formula & space group & method & result \\
\hline
rhombohedral Cd$_3$Zn$_4$Se$_7$ & R3, no. 146 & HSE06 hybrid DFT & formation energy -0.82 eV/atom \\
Cs3BO3 & P63/m & HSE06 hybrid DFT & calculated smallest direct gap 1.966 eV \\
cubic SrBrCl & F-43m, no. 216 & r2SCAN meta-GGA & calculated band gap 5.37 eV \\
tetragonal In$_2$GaP$_2$Sb & I-4m2, no. 119 & PET-OMat-S (machine-learned potential) & bulk modulus 52 GPa \\